Simulation summary

Formula	System	Method	Remark	Result
hydrolysis of the Sc–O bond in the Sc2O3 cluster model ScF2(H2O)-OSc(OH)2(H2O) by H2O in aqueous solution	pure-water hydrolysis, 3 explicit water molecules added	ωB97M-V/SMD//B3LYP-D4	this method missed its lab check; includes the metal's uptake of water; the metal may hold too few waters; forms with a further bridge, which can be much lower, were left out	relative Gibbs energy of the pre-reactive complex (25 °C, separated reactants as zero) -96.3 kJ/mol; ΔG_TS relative to the free reactants for Sc–O bond scission at 25 °C -45.7 kJ/mol; Gibbs energy ΔG of the post-reactive complex relative to the reactants at infinite separation (25 °C) -62.9 kJ/mol
the aqueous cleavage of the Si-O bond of Si(C2H5)(CH3)2-OSiH3 (a cluster model of a silylated oxide or low-k film) by water (helped by H3PO4)	3 further explicit waters, etchant at 1 mol/L, direct path with no adduct	LC-ωPBE-D3(BJ)/SMD//B3LYP-D4	this method missed its lab check	relative Gibbs energy of the pre-reactive complex (25 °C, separated reactants as zero) 11.0 kJ/mol; free energy of activation (ΔG‡) measured from the separate reactants for replacing one Si-O bond by a new Si-O bond with 2 hydrogen transfers at 25 °C 100.1 kJ/mol; Gibbs energy ΔG of the post-reactive complex relative to the reactants at infinite separation (25 °C) 29.2 kJ/mol
hydrolysis of Si(OH)3-OSi(CH3)3 at the Si-O bond by H2O in water (cluster model of a silylated oxide or low-k film)	+3 explicit H2O, pure H2O, associative	r2SCAN-D4/SMD//B3LYP-D4	this method missed its lab check	relative Gibbs energy of the pre-reactive complex (25 °C, separated reactants as zero) 6.1 kJ/mol; free energy of intermediate 1 (adduct) at 25 °C with respect to the separated reactants 85.1 kJ/mol; free energy of intermediate 2 (an adduct) with respect to the isolated reactants at 25 °C 75.3 kJ/mol; Gibbs energy ΔG of the post-reactive complex relative to the reactants at infinite separation (25 °C) 19.1 kJ/mol
Si-C bond-breaking step in wet etching of low-k SiCOH (modeled by the Si(OH)3-CH3 cluster) by aqueous HF2⁻	extra explicit waters: 6, etchant: 1 M, mechanism: associative	PBE0-D3(BJ)/SMD//B3LYP-D4	this method missed its lab check	relative Gibbs energy of the pre-reactive complex (25 °C, separated reactants as zero) 3.7 kJ/mol; ΔG of TS1 for Si-F bond formation at 25 °C with respect to the separate reactants 69.8 kJ/mol; free energy ΔG of the reaction intermediate referenced to infinitely separated reactants (adduct, 25 °C) 48.7 kJ/mol; ΔG of TS2 vs. separated reactants (Si–C cleavage + H transfer, 25 °C) 154.0 kJ/mol; Gibbs energy ΔG of the post-reactive complex relative to the reactants at infinite separation (25 °C) -84.8 kJ/mol
aqueous H2O2/HF oxidation of the edge SiH(OH)-Si bond on an H-terminated Si10 cage representing Si(100)	3 extra waters included explicitly, relative to the preassociated etchant at 1 M, multistep oxidation path	r2SCAN-D4/SMD//B3LYP-D4	this method missed its lab check	relative Gibbs energy of the pre-reactive complex (25 °C, separated reactants as zero) 9.6 kJ/mol; free energy of TS1 with respect to the isolated reactants at 25 °C (Si–O formation with 5 H transfers) 52.6 kJ/mol; free energy ΔG of the reaction intermediate referenced to infinitely separated reactants (adduct, 25 °C) 43.2 kJ/mol; Gibbs free energy change from the free reactants to the second transition state (Si–O bond forms as the Si–Si and O–O bonds break, with 3 hydrogen transfers) at 25 °C 42.1 kJ/mol; Gibbs energy ΔG of the post-reactive complex relative to the reactants at infinite separation (25 °C) -480.4 kJ/mol
Si-H cleavage reaction between F⁻(aq) and the SiH(GeH3)(OH)-H cluster model of SiGe	extra explicit waters: 3, etchant: 1 M, mechanism: associative	ωB97M-V/SMD//B3LYP-D4	this method missed its lab check	relative Gibbs energy of the pre-reactive complex (25 °C, separated reactants as zero) 13.2 kJ/mol; free energy of intermediate 1 (adduct) at 25 °C with respect to the separated reactants 28.7 kJ/mol; ΔG(separated reactants → Int2) at 25 °C, with the bond cleaved and a new substituent on the central atom 78.3 kJ/mol; ΔG(separated reactants → TS3) at 25 °C with 2 H transfers in TS3 81.5 kJ/mol; Gibbs energy ΔG of the post-reactive complex relative to the reactants at infinite separation (25 °C) -46.3 kJ/mol
the aqueous cleavage of the Sn-O bond of Sn(OH)F2-OSn(OH)3 (a cluster model of SnO2) by HF2⁻	3 further explicit waters, etchant at 1 mol/L, a path on which the metal first binds the new group	r2SCAN-D4/SMD//B3LYP-D4	this method missed its lab check; includes the metal's uptake of water; the metal may hold too few waters; forms with a further bridge, which can be much lower, were left out	relative Gibbs energy of the pre-reactive complex (25 °C, separated reactants as zero) -151.2 kJ/mol; first transition-state free energy with respect to infinitely separated reactants (tin–fluorine bond formation and hydrogen transfer, 25 °C) -118.8 kJ/mol; Gibbs free energy at 25 °C of intermediate Int1 (after the metal binds a new ligand other than water, before bond cleavage) referenced to the infinitely separated reactants -192.0 kJ/mol; Gibbs energy of the second transition state relative to the separated reactants (Sn-F forms, Sn-O breaks and H transfer, 25 °C) -127.2 kJ/mol; ΔG(IM2) relative to isolated reactants (bond unbroken, new metal-bound group other than H₂O, T = 25 °C) -208.2 kJ/mol; Gibbs energy of the third transition state relative to the separated reactants (Sn-O forms and Sn-O breaks, 25 °C) -129.6 kJ/mol
Si-H oxidation at an edge SiH-H site of an H-terminated Si₁₀ cluster model of Si(100), by aqueous H2O2/HCl	one-step oxidation by 1 molar preassociated etchant with 3 added explicit waters	ωB97M-V/C-PCM//B3LYP-D4	this method missed its lab check	relative Gibbs energy of the pre-reactive complex (25 °C, separated reactants as zero) 35.5 kJ/mol; Gibbs energy ΔG of the post-reactive complex relative to the reactants at infinite separation (25 °C) -394.7 kJ/mol
the aqueous cleavage of the Sn-O bond of Sn(OH)3-OSi(OH)3 (a cluster model of a silicate of Sn) by H3PO4	3 further explicit waters, etchant at 1 mol/L, a path on which the metal first binds the new group	r2SCAN-D4/SMD//B3LYP-D4	this method missed its lab check; includes the metal's uptake of water; the metal may hold too few waters; forms with a further bridge, which can be much lower, were left out	relative Gibbs energy of the pre-reactive complex (25 °C, separated reactants as zero) -54.6 kJ/mol; first transition-state free energy with respect to infinitely separated reactants (tin–oxygen bond formation and hydrogen transfer, 25 °C) -23.6 kJ/mol; Gibbs energy ΔG of the post-reactive complex relative to the reactants at infinite separation (25 °C) -74.4 kJ/mol
Si–Si bond-breaking reaction between OH⁻ and Si(OH)3-Si(SiH3)2GeH3, a cluster model for SiGe, in water	extra explicit waters: 3, etchant: 1 M, mechanism: associative	LC-ωPBE-D3(BJ)/SMD//B3LYP-D4	this method missed its lab check	relative Gibbs energy of the pre-reactive complex (25 °C, separated reactants as zero) -15.7 kJ/mol; first transition-state free energy with respect to infinitely separated reactants (silicon–oxygen bond formation and hydrogen transfer, 25 °C) 41.1 kJ/mol; free energy of intermediate 1 (adduct) at 25 °C with respect to the separated reactants 11.1 kJ/mol; ΔG(separated reactants → Int2) at 25 °C, with the bond cleaved and a new substituent on the central atom -35.3 kJ/mol; ΔG‡ for H transfer via TS3 measured from the separated reactants at 25 °C -20.3 kJ/mol; Gibbs energy ΔG of the post-reactive complex relative to the reactants at infinite separation (25 °C) -91.7 kJ/mol
hydrolytic cleavage of the Si-O linkage of Si(CH2SiH3)(OH)2-OSiH3 by water, assisted by H3PO4(aq) (cluster model, low-k film or silane monolayer)	extra explicit waters: 3, etchant: 1 M, mechanism: associative	PBE0-D3(BJ)/SMD//B3LYP-D4	this method missed its lab check	relative Gibbs energy of the pre-reactive complex (25 °C, separated reactants as zero) 9.7 kJ/mol; free energy ΔG of the reaction intermediate referenced to infinitely separated reactants (adduct, 25 °C) 94.7 kJ/mol; Gibbs energy ΔG of the post-reactive complex relative to the reactants at infinite separation (25 °C) 20.3 kJ/mol
the aqueous cleavage of the Si-N bond of Si(OSiH3)3-NHSiH3 (a cluster model of silicon oxynitride) by HF with HCl	3 further explicit waters, etchant at 1 mol/L, its parts already together, associative path	LC-ωPBE-D3(BJ)/SMD//B3LYP-D4	this method missed its lab check	relative Gibbs energy of the pre-reactive complex (25 °C, separated reactants as zero) 15.3 kJ/mol; free energy of TS1 with respect to the isolated reactants at 25 °C (Si–F formation with 2 H transfers) 36.8 kJ/mol; free energy ΔG of the reaction intermediate referenced to infinitely separated reactants (adduct, 25 °C) -1.5 kJ/mol; Gibbs free energy change ΔG on going from the separated reactants to the second TS (Si–N scission) at 25 °C 15.9 kJ/mol; Gibbs energy ΔG of the post-reactive complex relative to the reactants at infinite separation (25 °C) -58.5 kJ/mol
the aqueous cleavage of the Zn-O bond of Zn(OH)(H2O)2-OSn(OH)3 (a cluster model of an oxide of In, Ga, Zn or Sn, such as IGZO or ITO) by H2O2 (keeping its O-O bond)	3 further explicit waters, etchant at 1 mol/L, a path on which the metal first binds the new group	r2SCAN-D4/SMD//B3LYP-D4	this method missed its lab check; includes the metal's uptake of water; the metal may hold too few waters; forms with a further bridge, which can be much lower, were left out	relative Gibbs energy of the pre-reactive complex (25 °C, separated reactants as zero) -114.9 kJ/mol; ΔG of TS1 for Zn-O bond formation at 25 °C with respect to the separate reactants -94.6 kJ/mol; Gibbs free energy at 25 °C of intermediate Int1 (after the metal binds a new ligand other than water, before bond cleavage) referenced to the infinitely separated reactants -106.1 kJ/mol; ΔG(IM2) relative to isolated reactants (bond unbroken, new metal-bound group other than H₂O, T = 25 °C) -106.0 kJ/mol; Gibbs free energy change from the isolated reactants to transition state 3 (zinc–oxygen bond scission) at 25 °C -78.5 kJ/mol; Gibbs energy ΔG of the post-reactive complex relative to the reactants at infinite separation (25 °C) -86.7 kJ/mol
oxidative attack of peroxyacetic acid on the Si-C bond of Si(OSiH3)2(OH)-CH3 (a low-k organosilicate cluster model) in aqueous solution	3 extra explicit H2O, [etchant] = 1 M, multistep oxidation pathway	LC-ωPBE-D3(BJ)/SMD//B3LYP-D4	this method missed its lab check	relative Gibbs energy of the pre-reactive complex (25 °C, separated reactants as zero) 20.1 kJ/mol; free energy of TS1 with respect to the isolated reactants at 25 °C (Si–O formation with 3 H transfers) 102.5 kJ/mol; free energy ΔG of the reaction intermediate referenced to infinitely separated reactants (adduct, 25 °C) 72.7 kJ/mol; Gibbs energy of the second transition state relative to the separated reactants (C-O forms, Si-C breaks, O-O breaks and 3 H transfers, 25 °C) 182.5 kJ/mol; Gibbs energy ΔG of the post-reactive complex relative to the reactants at infinite separation (25 °C) -315.3 kJ/mol